Simulation summary

MACE-MPA-0+D3(BJ) (machine-learned potential) predicts that magnesium zinc oxide (MgZn5O6) (Cm) has a bulk elastic modulus of 139 GPa.
PET-OMat-S (machine-learned potential) gives indium aluminum phosphide (InAl5P6) (Cm) a bulk elastic modulus of 78 GPa.
PET-MAD-S 1.6 (machine-learned potential) gives ZrSi3C2Ge2 (P3m1) a bulk elastic modulus of 126 GPa.
SevenNet-0 (machine-learned potential) predicts that strontium tin niobium oxide (Sr2SnNbO6) (Pmm2) (remark: doubtful) has a bulk elastic modulus of 140 GPa.